Computed values

monoclinic Ag6SeS2 in C2/m | r2SCAN meta-GGA (remark: elastically unstable) | stiffness matrix element C44: 6.6 GPa | stiffness matrix element C55: 12.5 GPa | stiffness matrix element C66: 0.1 GPa | stiffness matrix element C15: 9.4 GPa | stiffness matrix element C25: 8.2 GPa | stiffness matrix element C35: 13.6 GPa
rhombohedral Ba4Nb2TeO12 in R3m | r2SCAN meta-GGA | stiffness matrix element C11: 217 GPa | stiffness matrix element C12: 75.2 GPa | stiffness matrix element C13: 60.0 GPa | stiffness matrix element C33: 166 GPa | stiffness matrix element C44: 47.4 GPa | stiffness matrix element C14: 18.1 GPa
Mo2OF8 in C2/m | r2SCAN+U+rVV10 (remark: elastically unstable) | stiffness matrix element C44: -3.2 GPa | stiffness matrix element C55: 16.8 GPa | stiffness matrix element C66: 8.3 GPa | stiffness matrix element C15: 7.9 GPa | stiffness matrix element C25: 2.8 GPa | stiffness matrix element C35: -3.3 GPa
tetragonal CrGeSbO6 in P42nm | r2SCAN+U | stiffness matrix element C11: 305 GPa | stiffness matrix element C12: 195 GPa | stiffness matrix element C13: 153 GPa | stiffness matrix element C33: 515 GPa | stiffness matrix element C44: 133 GPa | stiffness matrix element C66: 237 GPa
La2PdPt3Si4 in P-4m2 | r2SCAN meta-GGA | stiffness matrix element C11: 239 GPa | stiffness matrix element C12: 78.6 GPa | stiffness matrix element C13: 121 GPa | stiffness matrix element C33: 219 GPa | stiffness matrix element C44: 78.4 GPa | stiffness matrix element C66: 36.5 GPa
Zr2Fe3Ga4 in Fmmm | r2SCAN meta-GGA | stiffness matrix element C44: 86.4 GPa | stiffness matrix element C55: 29.3 GPa | stiffness matrix element C66: 73.1 GPa
rhombohedral Pd3Zn3Si in R-3m | r2SCAN meta-GGA | stiffness matrix element C11: 233 GPa | stiffness matrix element C12: 122 GPa | stiffness matrix element C13: 88.2 GPa | stiffness matrix element C33: 220 GPa | stiffness matrix element C44: 34.6 GPa | stiffness matrix element C14: 32.7 GPa
C7H7Ag2BrO8S in P-1 | r2SCAN+rVV10 | stiffness matrix element C11: 58.5 GPa | stiffness matrix element C12: 22.1 GPa | stiffness matrix element C13: 29.8 GPa | stiffness matrix element C22: 53.7 GPa | stiffness matrix element C23: 17.4 GPa | stiffness matrix element C33: 33.9 GPa
Tm2Co3Ga9 in Cmcm | r2SCAN meta-GGA | stiffness matrix element C11: 238 GPa | stiffness matrix element C12: 98.8 GPa | stiffness matrix element C13: 57.0 GPa | stiffness matrix element C22: 237 GPa | stiffness matrix element C23: 65.3 GPa | stiffness matrix element C33: 218 GPa
triclinic C5H6N2O2S in P-1 | r2SCAN+rVV10 | stiffness matrix element C45: 2.8 GPa | stiffness matrix element C46: -1.8 GPa | stiffness matrix element C56: -1.2 GPa
orthorhombic MgPtGa4 in Cmcm | r2SCAN meta-GGA | stiffness matrix element C11: 90.8 GPa | stiffness matrix element C12: 72.5 GPa | stiffness matrix element C13: 74.1 GPa | stiffness matrix element C22: 194 GPa | stiffness matrix element C23: 58.2 GPa | stiffness matrix element C33: 112 GPa
monoclinic BiGaCr2S6 in P21/m | r2SCAN meta-GGA | stiffness matrix element C44: 38.4 GPa | stiffness matrix element C55: 18.5 GPa | stiffness matrix element C66: 30.8 GPa | stiffness matrix element C15: 2.4 GPa | stiffness matrix element C25: -1.4 GPa | stiffness matrix element C35: -6.4 GPa